DFT results

r2SCAN+rVV10 gives the reaction O-H* + O-HfCl3* → (O)2HfCl2* + HCl (later ligand exchange; following O-H* + HfCl4 → O-HfCl3* + HCl; the grafted Hf is bonded to one O and one OH of the surface) on α-cristobalite SiO2(101) with 4.9 single silanols per nm² (1.63 nm² cell) a d(H–Cl) at the TS (bond formed) of 1.44 angstrom, a d(Hf–O) at the TS (bond formed) of 2.05 angstrom, a transition-state interatomic distance of the O–H bond broken in the reaction of 1.36 angstrom, a transition-state interatomic distance of the Hf–Cl bond broken in the reaction of 2.80 angstrom and a ν_i(TS), lower bound of 307 1/cm. transition-state theory on HSE06-D3(BJ)//r2SCAN+rVV10 gives bis(ethylcyclopentadienyl)ruthenium adsorbed on a full inhibitor layer of HCOOH (bound by HCOOH + NH2* → CHO2* + NH3; 4.3 per nm²) on a-Si3N4 with an areal density of 4.3 per nm² for NH2 and 4.3 per nm² for NH (in-plane cell area 1.16 nm²) (remark: not checked against measurements; one patch of a glass that a learned potential made; the slab has a lower form; with estimated vibrations) an activation energy of non-dissociative desorption at 250 °C (Arrhenius) of 1.06 eV, a log10(k_des/s⁻¹) for molecular desorption at 150 °C of 5.6, a log10(k_des/s⁻¹) for molecular desorption at 250 °C of 8.1 and a log10(k_des/s⁻¹) for molecular desorption at 350 °C of 9.7. RPBE//rev-vdW-DF2 gives CH2NCH on the Ru/Si-terminated CsCl-type RuSi(110) surface (remark: the same calculation in rev-vdW-DF2 missed its lab check) a formation energy taking CH4(g), NH3(g) and H2(g) as reference states of 4.14 eV. rev-vdW-DF2 predicts that CHCC adsorbed on Ru(10-15) has a q_ads (Bader) of -0.86 e, an adsorption-induced work function change at a coverage of one adsorbate per 1.35 nm² of -0.12 eV and a largest harmonic frequency of the adsorbed species of 3091 1/cm. r²SCAN predicts that sulfur at the coincidence-lattice interface of copper (111) with the titanium-terminated (111) face of TiN (solute coverage 1 atom per 0.66 nm², 4:3 coincidence cell, 30° rotation, TiN strained -2.4% and -2.4%) (remark: not checked against measurements; an idealized interface, with no sites tried inside the TiN; the conductor would break within itself first) has a free-surface segregation energy, solute on the TiN fracture surface, referenced to a substitutional site in bulk copper (negative if bound) of -4.32 eV. HSE gives wurtzite AlN doped with Sc (25% of all cation sites), with the dopants restricted to alternating c-planes (variable-cell relaxation to zero stress, Al36Sc12N48 supercell) an ε_11^S (static, ⊥ c) of 9.01 and a static dielectric tensor component ε_33 at fixed strain of 10.86. B2GP-PLYP-D3(BJ)//ωB97X-D3(BJ) predicts that the gas-phase electron-impact dissociative ionization e + Ru(CO)3(OH2) → Ru(CO)2(OH2)⁺ + CO + 2e (remark: not checked against measurements) has a thermodynamic threshold energy at 0 K of 8.85 eV. scalar-relativistic LDA predicts that the Li + Pb system (two neutral atoms in free space) (lowest-lying state found, classical elastic scattering, repulsive part of the interaction, vs. relative kinetic energy) (remark: not checked against measurements) has a momentum-transport cross section for collisions at 100 eV of 2.42 Å², a momentum-transport cross section for collisions at 300 eV of 1.30 Å², a momentum-transport cross section for collisions at 1000 eV of 0.572 Å² and a momentum-transport cross section for collisions at 3000 eV of 0.240 Å². PBEsol ΔSCF on r2SCAN+rVV10 geometries predicts that a Hf atom (bonded to 4 Cl, and to O of the surface) of intact adsorbed HfCl4 on O/TiN(111) (1 ML in bulk-continuation N sites, 1/3 of the O present as OH) (at a coverage of 1.08/nm²) (remark: not checked against measurements; an idealized termination; less sure for a transition metal in a compound) has a work-function-corrected Hf 4f7/2 binding energy shift vs. Hf with 4 bonded Cl neighbours in HfCl4 vapour (Φ of the adsorbate-free surface added) of -3.81 eV. r²SCAN gives an O atom (bonded to 2 In, 1 Ga and 1 Zn; 3.70 Å from the defect) at interstitial H (charge -1; as a hydroxyl; nearest metals Zn at 2.5 Å, In at 2.5 Å, In at 2.5 Å, In at 2.7 Å and Zn at 2.9 Å) in amorphous In-Ga-Zn oxide (In:Ga:Zn = 4:2:3) (remark: not checked against measurements; a learned potential made the glass; it may ionize in a larger cell; metals trap two of the electrons, and in HSE06 such forms are almost never as stable as charge +1; without the cell's charged background, about 0.2 eV higher per unit of positive charge; with the core hole its sign may differ) an O 1s binding energy shift without final-state effects, relative to the O average in the defect-free film of -0.39 eV and an initial-state O 1s core-level shift (CLS) from the same atom's binding energy in the pristine structure of -0.17 eV. harmonic transition-state theory on RPBE//rev-vdW-DF2 gives the dissociation of adsorbed CH3CH into adsorbed CH3 and CH on the Si-terminated (112) surface of tetragonal WSi2 (remark: the surface itself rearranges) a decadic logarithm of the forward rate coefficient in s⁻¹ at 200 °C of -6.1, a decadic logarithm of the forward rate coefficient in s⁻¹ at 300 °C of -2.7, a decadic logarithm of the forward rate coefficient in s⁻¹ at 400 °C of -0.3 and a log10 k_b (s⁻¹ per site, unit coverages) at 300 °C of -10.9. RPBE + Boltzmann transport gives LuPdAl (P-62m) (remark: the same calculation in r2SCAN missed its lab check; the phonons aren't converged; the lattice has imaginary phonons at 295 K in one or more functionals) a ρ_a(673 K), phonon-limited of 93.4 μΩ cm, an electron-phonon resistivity at 673 K along [001] of 42.7 μΩ cm and a ρ_ph,avg at 673 K (average over directions) of 66.9 μΩ cm. r2SCAN-D4//ωB97X-D3(BJ) predicts that the gas-phase electron-impact dissociative ionization e + NbBr3 → NbBr2⁺ + Br + 2e (remark: not checked against measurements) has a thermodynamic threshold energy at 0 K of 11.59 eV. r2SCAN with semicore states gives an O atom (bonded to 2 In and 1 Ga at 1.80 to 2.26 Å) in a-In–Ga–Zn–O with cation ratio In:Ga:Zn = 1:2:1 (defect-free quenched configuration #4) (remark: such values missed their lab check; a learned potential made the glass) a nuclear quadrupole coupling constant C_Q of ¹⁷O of 4.67 MHz. r2SCAN+rVV10 predicts that the reaction Si(nBu)(OH)3 → C4H11O3Si* + H* (by O-H scission; Si(nBu)(OH)3 = butyltrihydroxysilane) on amorphous HfO2 with 6.7 OH per nm² (1.19 nm² cell) (remark: one patch of a glass that a learned potential made; other bonds change too; the product is barely a minimum) has a length of the new H-O bond in the product of 1.06 angstrom and a length of the new O-Hf bond in the product of 2.35 angstrom. optB86b-vdW predicts that a 7-layer stack of H-MoTe2 in AbA BcB CaC AbA BcB CaC AbA stacking (stacking order: bottom → top, anions: uppercase) (remark: not checked against measurements) has a ⟨φ⟩_2 − ⟨φ⟩_1 (layer averages of the electrostatic potential at the atoms, numbered from the lowest layer) of -46.8 mV, a ⟨φ⟩_3 − ⟨φ⟩_2 (layer averages of the electrostatic potential at the atoms, numbered from the lowest layer) of -57.0 mV, a ⟨φ⟩_4 − ⟨φ⟩_3 (layer averages of the electrostatic potential at the atoms, numbered from the lowest layer) of -57.0 mV, a ⟨φ⟩_5 − ⟨φ⟩_4 (layer averages of the electrostatic potential at the atoms, numbered from the lowest layer) of -57.0 mV, a ⟨φ⟩_6 − ⟨φ⟩_5 (layer averages of the electrostatic potential at the atoms, numbered from the lowest layer) of -57.1 mV and a ⟨φ⟩_7 − ⟨φ⟩_6 (layer averages of the electrostatic potential at the atoms, numbered from the lowest layer) of -63.7 mV.